rev-vdW-DF2 with HSE06 band edges gives interstitial Cu in ZrO2 (P42/nmc) (with the pure elements as reservoirs) (remark: a lower state may be missing; not checked against measurements) a formation energy with Fermi level in mid gap of 2.86 eV and a most stable charge with Fermi level in mid gap of 1 e.

HSE predicts that an O vacancy near the interface of amorphous SiO2 on amorphous InGaZnO4 (0.1 Å into the amorphous SiO2 from interface 2, total charge +2, reaction: H in the O vacancy + H on a nearby anion → the vacancy + H2) (remark: one path at one site in one model; the end was held apart, and is no minimum; not checked against measurements) has a reaction energy (final less initial state) of 2.00 eV.

HSE06 on r2SCAN geometries gives a Ga atom (neighbours O at 1.85, 1.86, 1.87 and 1.88 Å; nearest metal Zn at 3.00 Å; 4.25 Å from the defect) at an O vacancy (charge +1; the missing O was bonded to 2 Ga and 2 Zn; nearest metals Ga at 1.7 Å, Zn at 2.0 Å, Ga at 2.5 Å, Zn at 2.7 Å and Zn at 2.9 Å) in amorphous GaZnO_x (Ga/Zn = 1/1) (remark: a learned potential made the glass; this form is never the stable one in HSE06) a net s spin on the atom (in its PAW sphere) of 0.006 electrons, a net p spin on the atom (in its PAW sphere) of 0.006 electrons and a net d spin on the atom (in its PAW sphere) of 0.001 electrons.

r²SCAN predicts that Zr3Al (Pm-3m) (r2SCAN structure) has a ballistic conductance per area (across the (001) plane) of 0.515 ×10¹⁵ S/m², a ballistic conductance per area (across the (110) plane) of 0.514 ×10¹⁵ S/m² and a ballistic conductance per area (across the (111) plane) of 0.496 ×10¹⁵ S/m².

r2SCAN+rVV10 predicts that the etch step NF3(g) → 3 F (each on 3 Ti) + N (on 3 Ti) (NF3 breaking its N-F bond) on bare titanium (0001) facet (1.19 nm² cell) (remark: r2SCAN+rVV10's magnetism here may be an artefact) has a zero-point correction to the activation barrier (from the adsorbed state) of -0.05 eV, a zero-point correction to the transition-state energy (relative to the separated reactants) of -0.05 eV, a zero-point correction to the adsorption energy before reaction of -0.01 eV and a zero-point correction to the reaction energy (from the separated reactants to the product) of 0.00 eV.

r2SCAN + Landauer transport gives the asymmetric 71° grain boundary (0 -1 1)/(2 -3 1) in δ-Ni2Si (remark: this method missed its lab check on pure metals' clean boundaries) a specific resistance of 1.25 fΩ m², a mean electron reflection probability (incident from the (0 -1 1) grain) of 43.6 %, a mean electron reflection probability (incident from the (2 -3 1) grain) of 46.0 % and a Landauer conductance per area of 0.3573 ×10¹⁵ S/m².

r2SCAN+rVV10//rev-vdW-DF2 gives CH3CCH3 adsorbed on Si-terminated NiSi2(111) (remark: the same calculation in rev-vdW-DF2 missed its lab check) a formation energy (against CH4(g) and H2(g)) of 2.59 eV.

PBEsol ΔSCF on r2SCAN+rVV10 geometries predicts that a Br atom (in BBr2; bonded to B, and to Cu of the surface) of reacted BBr3 (split into BBr2 (on Cu) and Br (on Cu)) on bare Cu(111) (coverage 1.14 per nm²) (remark: not checked against measurements; other products may be lower) has a core-level Br 3d5/2 binding-energy shift (relative to Br bonded to B in gaseous BBr3, after adding the adsorbate-free surface's work function) of -2.49 eV.

LAK on r2SCAN geometries gives an O atom (bonded to 2 In and 1 Ga; to 1 In and 2 Ga without the defect; 3.20 Å from the defect) at an O vacancy (charge 0; the missing O was bonded to 1 In, 1 Ga and 2 Zn; nearest metals Zn at 1.5 Å, Ga at 2.0 Å, Zn at 2.3 Å, In at 2.9 Å and Ga at 3.3 Å) in amorphous InGaZnO4 (remark: such values missed their lab check; a learned potential made the glass) a quadrupole coupling C_Q of ¹⁷O of 4.99 MHz.

PBEsol on r2SCAN geometries predicts that W migration by the vacancy mechanism in Nb (Im-3m) (on Nb's site, paired with a vacancy of Nb) (remark: the same calculation in r2SCAN missed its lab check on differences between solutes) has an activation energy of diffusion with equilibrium vacancies of 4.20 eV and an activation energy of diffusion at a fixed vacancy concentration of 1.34 eV.

optB88-vdW//r2SCAN+rVV10 predicts that the reaction EtI → C2H5* + I* (EtI = iodoethane) on clean (110) surface of tungsten (1.13 nm² cell) (remark: r2SCAN+rVV10 missed its lab check on barriers) has an activation barrier (from the adsorbed state) of 0.18 eV and a transition-state energy (relative to the separated reactants) of -1.11 eV.

RPBE//rev-vdW-DF2 predicts that CH3CH2OH_ads on nickel (111) (remark: the same calculation in rev-vdW-DF2 missed its lab check) has an adsorption energy (negative if bound) of 0.07 eV and a formation energy (against CH4(g), H2O(g) and H2(g)) of 2.00 eV.

rev-vdW-DF2 predicts that a bilayer of α-In2Se3-type In2S3 (fourfold side down) on α-In2Se3-type In2S3 (fourfold side up) sliding from AcBbA BcCaB to AcBbA CaAbC stacking (sites lettered from the bottom, anions in capitals) (remark: not checked against measurements; a layer's own planes slip at some shifts, so it may keep its form only by symmetry) has a lattice constant (fixed at the lone layer's) of 3.891 Å, a change in the electrostatic potential step (vacuum above minus below) of -21.5 mV and a switchable 2D polarization (half the magnitude of the change in the vertical dipole per area) of 0.095 pC/m.

r2SCAN-D4//ωB97X-D3(BJ) gives gaseous Ir(PH3)⁻ (triplet, anion of: (phosphine)iridium) (remark: the singlet is spin-contaminated, so the true gap is probably about twice this; a ground state's spin is unsure) an electronic energy of the singlet relative to the triplet of 0.07 eV.

RPBE//rev-vdW-DF2 gives SiH3 adsorbed on Ni/Si-terminated NiSi(111) (1.16 nm² cell) (remark: not checked against measurements) a mean formation energy per adsorbate (6.9 per nm², against SiH4(g) and H2(g)) of 0.12 eV, a mean formation energy per adsorbate (7.8 per nm², against SiH4(g) and H2(g)) of 0.23 eV, a mean formation energy per adsorbate (8.6 per nm², against SiH4(g) and H2(g)) of 0.46 eV and a mean formation energy per adsorbate (10.4 per nm², against SiH4(g) and H2(g)) of 0.93 eV.

detailed balance with unit sticking on optB88-vdW//rev-vdW-DF2 predicts that CH3I* on Al/Ni-terminated NiAl(110) (remark: the same calculation in rev-vdW-DF2 missed its lab check on binding energies) has a log10 of the desorption rate constant in s⁻¹ (200 °C) of 10.1, a log10 of the desorption rate constant in s⁻¹ (300 °C) of 10.8 and a log10 of the desorption rate constant in s⁻¹ (400 °C) of 11.3.